DFT results

According to r2SCAN, the (111) surface of Fe13Ge3 (Pm-3m) (ending in half a plane of Fe over 4 Fe and 4 Fe) has a vacuum work function of 3.98 eV. According to r²SCAN+rVV10 with HSE06 band edges, N on Se's site in monoclinic InSe (C2/m) (in the growth that favours it most) has a formation energy in the +2 charge state with the Fermi level at the valence band maximum of 3.11 eV, a formation energy in the +1 charge state with the Fermi level at the valence band maximum of 3.00 eV, a formation energy in the 0 charge state with the Fermi level at the valence band maximum of 2.85 eV and a formation energy in the -1 charge state with the Fermi level at the valence band maximum of 3.17 eV. At the HSE06 level, orthorhombic La2NiO4(001) (Cmce, orthorhombic) (terminated by a half-occupied layer of O over O, from the bulk band edges) shows an electron affinity χ of 2.16 eV. According to r²SCAN+rVV10 with HSE06 band edges, a Se vacancy in monoclinic Ge3SeS2 (P21/m, monoclinic) (in the growth that favours it most) has a formation energy in the +2 charge state with the Fermi level at the valence band maximum of 1.72 eV, a formation energy in the +1 charge state with the Fermi level at the valence band maximum of 1.59 eV and a formation energy in the 0 charge state with the Fermi level at the valence band maximum of 1.46 eV. At the HSE06 level, C on Ga's site next to Si on Ga's site in wurtzite GaN (P63mc) shows a charge-state transition level (+2/+1) referenced to the VBM of 2.56 eV and a charge-state transition level (+2/+1) under the CBM of 0.63 eV. According to r2SCAN, a neutral O vacancy in monoclinic Nb2O2(Se2O5)(SeO3)2 (Pc, monoclinic) (site 2a at 0.68 0.25 0.96, O-rich) has a formation energy E_f of 1.89 eV. At the r²SCAN with HSE06 band edges level, a Na-for-Sr substitution in monoclinic strontium selenite (SrSeO3) (P21/m, monoclinic) (remark: further charges may be stable) shows a number of singly occupied orbitals in the 0 charge state of 1 and a number of singly occupied orbitals in the -1 charge state of 0.00. At the r²SCAN+rVV10 level, a (001)-oriented surface of tetragonal niobium(IV) fluoride (NbF4) (I4/mmm, tetragonal) (terminated by F over NbF2, from the bulk band edges) shows an electron affinity χ of 5.23 eV. According to PBE0, a Ta-for-Hf substitution in polar orthorhombic hafnium dioxide (Pca21, orthorhombic) (remark: some electrons of Ta_Hf(-4) may be the host's own; some electrons of Ta_Hf(-5) may be the host's own; Ta_Hf(-5) may not be converged) has a charge-state transition level (−4/−5) referenced to the VBM of 6.12 eV. According to HSE06, Se on the Br site in tetragonal Ba3InSe4Br (I4/mcm, tetragonal) has a charge-state transition level (+3/+1) referenced to the VBM of 0.32 eV, a charge-state transition level (+3/+1) under the CBM of 2.83 eV, a charge-state transition level (+1/−1) referenced to the VBM of 0.72 eV and a charge-state transition level (+1/−1) under the CBM of 2.43 eV. According to r²SCAN+rVV10, a (001)-oriented surface of monoclinic titanium triselenide (TiSe3) (P21/m, monoclinic) (terminated by 2 Se over Ti, from the bulk band edges) has an IP of 5.09 eV. According to r²SCAN+rVV10, rhombohedral Ba(NH3)2Br2 (R-3m, rhombohedral) has an energy cost of exfoliation per unit area (ΔE_exf) of 24.5 meV Å⁻², an E_exf of 58 meV atom⁻¹, an exfoliation energy of the unrelaxed monolayer of 30.3 meV Å⁻² and a monolayer IP of 5.61 eV. At the r2SCAN level, a neutral Ga vacancy in orthorhombic Y3GaO6 (Cmc21, orthorhombic) (Ga-rich) shows a formation energy E_f of 8.45 eV. At the r2SCAN level, orthorhombic BaAuSeF(201) (Cmme, orthorhombic) (terminated by Ba over Se, from the bulk band edges) shows an IP of 3.81 eV. At the r²SCAN with HSE06 band edges level, Sb on Ge's site in BeGeN2 (Pna21) (in equilibrium with the phases into which the crystal would decompose) (remark: further charges may be stable) shows a midgap formation energy of 3.06 eV. At the r2SCAN level, the (100) surface of BaPd2As2 (P4/mmm) (ending in half a plane of PdAs2 over BaPd) shows a displacement of surface palladium atoms away from the middle of the slab of 0.09 Å and a displacement of surface arsenic atoms away from the middle of the slab of -0.12 Å.